Simulation summary

compound & symmetry & system & theory & remark & result \\
\hline
clean W(110) surface & - & Hf(NO3)4 adsorbed on a full inhibitor layer of acetic acid (bound by AcOH → C2H3O2* + ½ H2; 7.4 per nm²), less one molecule per cell,, A = 1.48 nm² per cell & r2SCAN+rVV10 & not checked against measurements; the adsorbed precursor is ionized, so this holds only at about one per cell & molecular adsorption energy (negative if bound) -1.07 eV \\
3R-tantalum carbosulfide & R$\bar{3}$m & cell and coordinates from the r²SCAN meta-GGA & HSE06 + Boltzmann transport with a constant relaxation time & the same calculation in r2SCAN missed its lab check on Hall coefficients for a constant mean free path; without dispersion, so weakly bound layers or chains may lie too far apart; so anisotropic that a polycrystal's value can lie far from the mean; numerically unsure, as it hardly conducts in one direction & ordinary weak-field Hall coefficient at 295 K (negative if electron-like) (field along a) 5.09 ×10⁻¹⁰ m³/C; ordinary weak-field Hall coefficient at 295 K (negative if electron-like) (field along c) -1.15 ×10⁻¹⁰ m³/C; ordinary weak-field Hall coefficient at 295 K (negative if electron-like) (averaged over directions) 3.01 ×10⁻¹⁰ m³/C \\
Al3Sc & Pm-3m & interstitial P, most stable site, P next to 5 Al and 4 Sc, host Al displaced off the lattice sites & r2SCAN & - & Bader charge of P -2.72 e; Bader volume of P 25.5 Å³ \\
gaseous W(NtBu)⁺ & - & quartet, cation of: (tert-butylimido)tungsten & ωB97X-D3(BJ) & - & zero-point energy 3.463 eV \\
dissociation of adsorbed O$_{3}$ into adsorbed O$_{2}$ and O on O-precovered Ir(111) (9.7 O atoms per nm²) & - & in-plane cell area 1.03 nm² & rev-vdW-DF2 & not checked against measurements; the layer rearranges into a higher form than its reference, and a lower one may exist; it may split as it lands; the search may have missed a lower arrangement of the layer & reaction energy (each species adsorbed separately) -1.06 eV \\
gaseous Ir(Me-amd)(C2H4)2 & - & name: (N,N'-dimethylacetamidinato)bis(ethylene)iridium & ωB97M-V//ωB97X-D3(BJ) & - & change in the cation's energy on relaxing from the neutral's geometry -0.35 eV \\
β-Si$_{3}$N$_{4}$(0001) surface terminated with 6.0 OH nm⁻² and 6.0 NH nm⁻² & - & reaction O-H* + Mo(NtBu)2(NMe2)2 → O-Mo(NtBu)2(NMe2)* + HNMe2 (Mo(NtBu)2(NMe2)2 = bis(tert-butylimido)bis(dimethylamido)molybdenum), 1.50 nm² surface unit cell, gas-phase pressure of 10 Pa & transition-state theory on optB88-vdW//r2SCAN+rVV10 & r2SCAN+rVV10 missed its lab check on sticking probabilities; a lower path may exist; the saddle may be that of another motion; the slab has a lower form & log10 of the net rate per site in s⁻¹, ignoring competing reactions (150 °C) 4.2; log10 of the net rate per site in s⁻¹, ignoring competing reactions (250 °C) 4.1; log10 of the net rate per site in s⁻¹, ignoring competing reactions (350 °C) 4.0; log10 of the net rate per site in s⁻¹, ignoring competing reactions (450 °C) 3.4 \\
CoH(PF$_{3}$)$_{4}$* dissociation to Co(PF$_{3}$)$_{4}$* + H* on the CoAl(110) surface exposing both Al and Co & - & - & r2SCAN+rVV10//rev-vdW-DF2 & the same calculation in rev-vdW-DF2 missed its lab check; the slab's lower magnetic state isn't used & activation barrier from the adsorbed reactant 0.38 eV; energy of the transition state relative to the gas-phase reactant -0.24 eV \\
zinc-blende AlAs & F-43m & vacancy of As, charge +3, atom: As with 4 Al at 2.39 to 2.51 Å, 4.1 Å from the defect & r2SCAN ΔSCF & such values missed their lab check & core-level As 3d binding-energy shift (relative to the perfect crystal) 1.02 eV; initial-state part of the As 3d shift (relative to the perfect crystal) 1.04 eV; final-state (screening) part of the As 3d shift (relative to the perfect crystal) -0.02 eV \\
polar Pca2₁ phase of Hf$_{0.5}$Zr$_{0.5}$O$_{2}$ with 6.25 cat.% Sc and compensating vacancies on 1.56% of O sites & - & epitaxially strained to the (001) plane of the polar phase at 0% biaxial strain, in its own lowest-energy orientation, single Hf$_{15}$Zr$_{15}$Sc$_{2}$O$_{63}$ SQS & r2SCAN+rVV10 & not checked against measurements & energy relative to the polar Pca21 film 0.0 meV per formula unit \\
cadmoselite (cadmium(II) selenide) & - & boron interstitial (B$_{i}$) & r2SCAN+rVV10 & - & Bader charge of the B atom (defect charge +3) 0.87 e; Bader charge of the B atom (defect charge +1) 0.57 e; Bader charge of the B atom (defect charge 0) 0.26 e \\
amorphous organosilicate dielectric (SiCOH) averaging 0.33 methyl groups per silicon atom (simulated as Si$_{30}$C$_{10}$O$_{55}$H$_{30}$) & - & reaction Si-O + H2O → Si-OH + H-O of one molecule with one Si-O bond, state: TS, site: one bond picked for low E$_{TS}$, r = 1.64 Å, attacked Si coordination: 3 O + 1 C, leaving O coordination: 2 Si at 124° to the bond & r2SCAN+rVV10 & the glass is a bond-switching model & imaginary wavenumber with the rest of the glass held still 792 cm-1; distance from the attacked Si to the leaving O 1.95 Å; distance from the attacked Si to the molecule's O 1.79 Å; distance from the molecule's O to the transferred H 1.16 Å; distance from the leaving O to the transferred H 1.26 Å \\
4H-carborundum & - & vacancy–boron complex (V$_{C}$–B$_{Si}$), 4H polytype, charge -1, on the C site with 4 Si at 1.88 to 1.90 Å and the Si site with 4 C at 1.88 to 1.89 Å, atom: Si with 3 C at 1.88 to 1.94 Å, 1.9 Å from the defect & PBEsol ΔSCF on r2SCAN geometries & such values missed their lab check; the frozen core may make Si's shifts 10 to 20% too large & core-level Si 2p binding-energy shift (relative to the same site in the perfect crystal) -1.44 eV; core-level Si 2p binding-energy shift (relative to the mean over Si's sites in the perfect crystal) -1.42 eV \\
C$_{2}$H$_{2}$ on the (0001) face of low-quartz SiO$_{2}$ bearing 9.7 geminal silanol groups per nm² & - & coverage 0.70 × 10¹⁴ cm⁻², molecular state & r2SCAN+rVV10 & - & vacuum level shift on adsorption -0.03 eV \\
CF on bare CoSi$_{2}$(111) terminated by a Si-Co-Si trilayer & - & coverage 0.91 per nm², reacted: split into C (on Si) and F (on Si), 1 C-F bond opened & r2SCAN+rVV10 & not checked against measurements; other products may be lower & reactive adsorption energy from the gas (negative if exothermic) -6.01 eV \\
CH3NH2 adsorbed on N-terminated ε-TaN(10-11) & - & - & RPBE//rev-vdW-DF2 & the same calculation in rev-vdW-DF2 missed its lab check & adsorption energy (negative if bound) -1.25 eV; formation energy (against CH4(g), NH3(g) and H2(g)) -0.09 eV \\
the aqueous oxidation of the Si-Sb bond of SiH2(OH)-SbH2 (a cluster model of antimony-doped silicon) by HO2⁻ & - & 3 further explicit waters, etchant at 1 mol/L, multistep oxidation & DLPNO-CCSD(T)/CBS//B3LYP-D4 plus ωB97M-V/SMD solvation & this method missed its lab check; the change with temperature is unreliable & log10 of the Eyring rate per bond in s⁻¹ (80 °C, 1 mol/L of etchant) 7.3 \\
polar Pca2₁ phase of ZrO$_{2}$ with 3.12 cat.% Mg and compensating vacancies on 1.56% of O sites & - & epitaxially strained to the (001) plane of the polar phase at -1% biaxial strain, in its own lowest-energy orientation, single Zr$_{31}$MgO$_{63}$ SQS & PBEsol & not checked against measurements & energy relative to the polar Pca21 film 0.0 meV per formula unit \\
hydrogen-transfer step H$_{2}$O* + Me-amd* → OH* + HMe-amd* over Rh(111) & - & HMe-amd: N,N'-dimethylacetamidine, Me-amd: N,N'-dimethylacetamidinate & rev-vdW-DF2 & - & O-H distance in the transition state (breaking bond) 1.20 Å; N-H distance in the transition state (forming bond) 1.34 Å; magnitude of the transition state's imaginary frequency (rigid slab) 893 cm-1; net Bader charge on the adsorbate in the transition state -0.53 e; zero-point correction to the forward barrier -0.11 eV \\
co-substituted B/Sc pair on two Al sites at the 180° ferroelectric domain wall parallel to (11$\bar{2}$0) in wurtzite AlN & - & armchair-type inversion boundary, defect complex of charge 0 at fractional coordinates (0.333, 0.667, 0) and (-0.333, 0.333, -0.5) of the nonpolar parent phase, one per 107 Å² of wall & r2SCAN+rVV10 & - & shortest bond of Sc (in its preferred domain) 2.03 Å; Bader charge of Sc (in its preferred domain) 1.89 e \\
initially bare amorphous HfO2, after adsorbing 5.0 HF per nm² & - & removal of one surface atom as HfF4(g), 1.20 nm² cell & RPBE//r2SCAN+rVV10 & not checked against measurements; a rebuilt layer, which a real surface needn't reach; an upper bound; one patch of a glass that a learned potential made & removal energy (at the easiest site found, with any ligands taken from the surface) 2.81 eV \\
O vacancy near the amorphous-Al$_{2}$O$_{3}$/bixbyite-In$_{2}$O$_{3}$(001) interface & - & 0.0 Å into the bixbyite In2O3 from interface 1, total charge +1, reaction: H in the O vacancy → the vacancy + H on a nearby anion & HSE06 & one path at one site in one model; not checked against measurements & forward barrier 1.94 eV \\
bridged organosilica glass (SiCOH) with 25% CH$_{2}$ and 75% O bridges (simulated as Si$_{32}$C$_{16}$O$_{48}$H$_{32}$) & - & reaction Si-O + HBr → Si-Br + H-O of one molecule with one Si-O bond, lowest obtained in a survey of bonds of the same type & r2SCAN+rVV10 & this method missed its lab check on reaction energies; the glass is a bond-switching model & reaction energy (from the free gas and the empty glass, negative if favourable) -0.02 eV \\
(0001)-oriented wurtzite Al$_{0.67}$Sc$_{0.33}$N between short-circuited (001)-oriented TiN electrodes & - & single-domain film of 8 cation layers, zigzag-chain ordering of the minority cation, abrupt interfaces, rocksalt TiN coherently strained to the film & r2SCAN+rVV10 & not checked against measurements; the electrode is strained by up to 5.6%; a band edge is near the Fermi level in r2SCAN+rVV10, so carriers may spill into the film & out-of-plane polarization in the film's middle as a share of the bulk's 93 % \\